Calculated properties

With DFT-r2SCAN, we obtain for ordered AgMg₂GaSe₁.₅S₂.₅ [No. 1] a mean distance from Se to its 4 nearest neighbours of 2.554 Å.